tantalum phosphide (TaP) (space group No. 194), under an applied pressure of 2.5 GPa by DFT-PBE => (V − V0)/V0 -1.237 %
WReSe4 (space group No. 187), under an applied pressure of 1 GPa by PBE+D3(BJ) => (V − V0)/V0 -2.250 %
TaMoS2Te2 (space group P3m1), at 2 GPa by PBE+D3(BJ) => (V − V0)/V0 -3.431 %
BaSn2PAs (space group No. 99), under an applied pressure of 6 GPa by DFT-r2SCAN => (V − V0)/V0 -12.48 %
AlBN2 (space group No. 187), under an applied pressure of 4.5 GPa by PBE+D3(BJ) => (V − V0)/V0 -10.92 %
nickeline (nickel arsenide), under an applied pressure of 2.5 GPa by DFT-PBEsol => (V − V0)/V0 -1.544 %
Si7C4Ge3 (space group No. 160), under an applied pressure of 1.5 GPa by rev-vdW-DF2 => (V − V0)/V0 -2.073 %
NiClI (space group No. 160), under an applied pressure of 4 GPa by PBE+D3(BJ) => (V − V0)/V0 -10.74 %